Calculated properties

With vdW-DF-cx, we obtain for Ga3Ge [Fm-3m] a formation energy from the elements of 0.05 eV per atom.